DFT results

AMSET (on r2SCAN's bands) gives ordered Mg0.5Cd0.5Se (Pmn2_1) an electron mobility in the cell of 202.3 cm2/V·s and a μp in the cell of 17.7 cm2/V·s.
AMSET (on r2SCAN's bands) gives ZnSe2 (P-421m) (light: sun, lifetime: 1, gap: HSE06, bands: semilocal) an electron mobility in the cell of 111.6 cm2/V·s and a μp in the cell of 51.6 cm2/V·s.
AMSET (on r2SCAN's bands) predicts that ullmannite-type IrSbSe (P2_13) (light: sun, lifetime: 1, gap: G0W0, bands: semilocal) has an electron mobility in the cell of 42.1 cm2/V·s and a μp in the cell of 203.1 cm2/V·s.
AMSET (on r2SCAN's bands) predicts that SbSiTe3 (R-3) has an electron mobility in the cell of 381.2 cm2/V·s and a μp in the cell of 46.1 cm2/V·s.